With dielectric-dependent r2SCAN hybrid on r2SCAN geometries, we obtain for substitutional Sn on the Ge site at a perfect screw dislocation in Ge (germanium) (Fd-3m) (Burgers vector 1/2⟨110⟩, line along ⟨110⟩, core structure: glide set, reconstructed with a double period, one defect per 16.1 Å of line) (remark: the same calculation in r2SCAN missed its lab check in Si; an electronic state is unsure) a binding energy to the dislocation in charge state 0 (positive = attractive) of 0.21 eV.
With r2SCAN on PBEsol geometries, we obtain for O interstitial at a prismatic ⟨a⟩ edge dislocation in Ru (ruthenium metal) (P6_3/mmc) (b = 1/3⟨11-20⟩, line direction [0001], slip plane (1-100), one defect per 8.5 Å of dislocation line) (remark: this method missed its lab check in other metals) a defect–dislocation interaction energy, with attraction counted as positive of 2.45 eV.
Calculations on substitutional S on the C site at the Si core of the basal 30° Shockley partial dislocation in SiC (silicon carbide) (P6_3mc) (4H polytype, Burgers vector 1/3⟨1-100⟩, line along ⟨11-20⟩, glide plane (0001), core structure: glide set, with its core atoms paired along the line, one defect per 12.3 Å of line) with HSE06 on r2SCAN geometries (remark: the same calculation in r2SCAN missed its lab check in Si) yield a binding energy to the dislocation in charge state +2 (positive = attractive) of 0.81 eV, a binding energy to the dislocation in charge state +1 (positive = attractive) of 1.00 eV and a binding energy to the dislocation in charge state 0 (positive = attractive) of 1.01 eV.
With GGA-PBEsol, we obtain for Ar on Rh's site at the 1/2⟨110⟩ 60° dislocation in Rh (Fm-3m) (Burgers vector 1/2⟨110⟩, line along ⟨110⟩, glide plane (111), one defect per 8.0 Å of line) (remark: the same calculation in r2SCAN missed its lab check in other metals) a defect–dislocation interaction energy, with attraction counted as positive of 1.33 eV.